Computed values

When Zn2Fe7O12 in Imm2 is calculated with r²SCAN+U, the calculated density is 5.21 g/cm³ and the energy above the lowest-energy combination of other phases is 6 meV per atom.
When Ag5TiS4 in Cm is calculated with r²SCAN+rVV10, the calculated density is 5.87 g/cm³, the energy above the lowest-energy combination of other phases is 46 meV per atom, the cohesive energy per atom is 3.78 eV atom⁻¹ and the Fermi-level density of states is 0.06 per eV per atom.
We ran r²SCAN+U on MnRhZrO5 in R3m and found that its calculated density is 5.26 g/cm³, its energy above the lowest-energy combination of other phases is 245 meV per atom and its Fermi-level density of states is 0.39 per eV per atom.
We ran r²SCAN on Mg2Ga2O5 in P2/m and found that its calculated density is 4.98 g/cm³, its energy above the lowest-energy combination of other phases is 31 meV per atom and its cohesive energy per atom is 5.08 eV atom⁻¹.
We ran r²SCAN on Cu2RuWO6 in P1 and found that its calculated density is 7.72 g/cm³, its energy above the lowest-energy combination of other phases is 76 meV per atom, its cohesive energy per atom is 5.27 eV atom⁻¹ and its Fermi-level density of states is 0.21 per eV per atom.
We ran r²SCAN+rVV10 on Sc3RhO6 in R3 and found that its calculated density is 4.90 g/cm³, its energy above the lowest-energy combination of other phases is 54 meV per atom and its cohesive energy per atom is 6.66 eV atom⁻¹.
We ran r²SCAN+rVV10 on Sn2SbO6 in P-1 and found that its calculated density is 6.84 g/cm³, its energy above the lowest-energy combination of other phases is 10 meV per atom and its cohesive energy per atom is 4.80 eV atom⁻¹.
We ran r²SCAN+rVV10 on SiSe in R-3m and found that its calculated density is 4.23 g/cm³, its energy above the lowest-energy combination of other phases is 162 meV per atom, its cohesive energy per atom is 3.98 eV atom⁻¹ and its Fermi-level density of states is 0.10 per eV per atom.
When LaAuS in Pnma is calculated with r²SCAN+rVV10, the calculated density is 8.00 g/cm³, the energy above the lowest-energy combination of other phases is 184 meV per atom and the cohesive energy per atom is 5.27 eV atom⁻¹.
When 1T-HfTe2 in P-3m1 is calculated with rev-vdW-DF2, the calculated density is 8.03 g/cm³, the energy above the lowest-energy combination of other phases is -92 meV per atom and the Fermi-level density of states is 0.29 per eV per atom.
We ran r²SCAN+U+rVV10 on NiSbO(PO4) in P21/c and found that its calculated density is 5.00 g/cm³ and its energy above the lowest-energy combination of other phases is 7 meV per atom.
When Mg3IrO5 in P21/m (no spin) is calculated with r²SCAN, the calculated density is 6.43 g/cm³, the cohesive energy per atom is 5.18 eV atom⁻¹ and the Fermi-level density of states is 0.142 per eV per atom.
We ran r²SCAN on Ba3Cd2Sc2As2O5 in I4/mmm and found that its calculated density is 6.05 g/cm³, its energy above the lowest-energy combination of other phases is -14 meV per atom and its cohesive energy per atom is 5.10 eV atom⁻¹.
When CoNi3Al4 in Im-3m is calculated with r²SCAN, the calculated density is 6.07 g/cm³, the energy above the lowest-energy combination of other phases is -2 meV per atom, the cohesive energy per atom is 4.78 eV atom⁻¹ and the Fermi-level density of states is 0.37 per eV per atom.
When YSiBO5 in P-1 is calculated with r²SCAN, the calculated density is 4.78 g/cm³ and the cohesive energy per atom is 6.78 eV atom⁻¹.
In experiments on Ga2O3 (alpha, R-3c), the density is 6.44 g/cm³. In experiments on Ga2O3 (β, monoclinic, C2/m), the cohesive energy is 4.9031 eV per atom (0 K). When Ga2O3 (gallium(III) oxide) in Ia-3 (no spin) is calculated with r²SCAN, the calculated density is 6.26 g/cm³ and the cohesive energy per atom is 4.89 eV atom⁻¹.
We ran r²SCAN on La2ZrO5 in P21/c and found that its calculated density is 6.55 g/cm³, its energy above the lowest-energy combination of other phases is 17 meV per atom and its cohesive energy per atom is 7.22 eV atom⁻¹.
We ran r²SCAN+rVV10 on BiScSe3 in P63/mmc and found that its calculated density is 5.71 g/cm³, its energy above the lowest-energy combination of other phases is 146 meV per atom and its cohesive energy per atom is 4.03 eV atom⁻¹.
We ran r²SCAN+rVV10 on CrTi2O7 in P-3 and found that its calculated density is 3.63 g/cm³ and its cohesive energy per atom is 6.01 eV atom⁻¹.
We ran r²SCAN+U on Cu2In2O5 in Pna21 and found that its calculated density is 6.77 g/cm³ and its energy above the lowest-energy combination of other phases is 10 meV per atom.
When TaNi3CuZn2Ga in P4/nmm is calculated with r²SCAN, the calculated density is 10.27 g/cm³, the cohesive energy per atom is 4.22 eV atom⁻¹ and the Fermi-level density of states is 0.392 per eV per atom.
When LiMgHf2Ir2AlSn in R3m is calculated with r²SCAN, the calculated density is 11.64 g/cm³, the energy above the lowest-energy combination of other phases is 35 meV per atom and the cohesive energy per atom is 5.41 eV atom⁻¹.
When Ni3Cu3Te in C2/m is calculated with r²SCAN, the calculated density is 8.42 g/cm³, the energy above the lowest-energy combination of other phases is 26 meV per atom, the cohesive energy per atom is 4.02 eV atom⁻¹ and the Fermi-level density of states is 0.67 per eV per atom.
We ran SCAN on NaBiTc2O6 in R32 and found that its calculated density is 7.40 g/cm³.